DFT results

formula	symmetry	case	method	remark	E<sub>f</sub> [eV]
cubic Fe<sub>3</sub>Ge	Pm-3m, no. 221	Vac<sub>Ge</sub><sup>0</sup>, supercell size: 32 atoms, chemical potential limit: Fe-rich	GGA-PBEsol	-	2.10
Ge4SnSiN8	R3m	neutral N vacancy (next to 2 Ge, 1 Si and 1 Sn), 28-atom cell, from the pure elements	DFT-LDA	doubtful: it includes the strain energy of another functional's geometry	3.05
orthorhombic ordered Hf<sub>1.5</sub>Zr<sub>0.5</sub>CN	Pmm2, no. 25	Vac<sub>Hf</sub><sup>0</sup> (site 3 of 3), 32-atom simulation cell, with respect to the elemental phases	r²SCAN	-	4.59
ZrO2	P42/nmc	neutral Zr interstitial, 48-atom cell, O-rich	GGA-PBEsol	-	13.15
SrSe2	I4/mcm	neutral Sr vacancy, 24-atom cell, Se-rich	DFT-LDA	-	1.06
orthorhombic ordered Hf<sub>0.5</sub>Ti<sub>0.5</sub>VO<sub>4</sub>	Cmm2, no. 35	Ti<sub>V</sub><sup>0</sup> (site 1 of 2), 24-atom simulation cell, with respect to the elemental phases	r²SCAN	doubtful: it includes the strain energy of another functional's geometry	-2.01
Hf2Zr3VN6	C2	neutral Zr vacancy (site 1 of 3), 36-atom cell, from the pure elements	r²SCAN	doubtful: it includes the strain energy of another functional's geometry	1.21
B1 CdO	-	Vac<sub>O</sub><sup>0</sup>, supercell size: 32 atoms, chemical potential limit: O-rich	r²SCAN	-	3.31